hybrid DFT (HSE06) run on monoclinic HfO2, pair made of scandium substituting for hafnium and sulfur substituting for oxygen, ground-state structure at each charge state q (remark: not checked against measurements) finished: min eig(Pij), elastic dipole tensor, q = +1, EF − E_VBM = 0 (positive for expansion) = 2.9 eV, intermediate principal value of the elastic dipole tensor (positive = expansive) for charge state +1, Fermi level at the VBM = 10.5 eV, highest principal component of the elastic dipole tensor, P_max (charge state +1, Fermi level at the valence band maximum, positive for expansion of the host) = 14.7 eV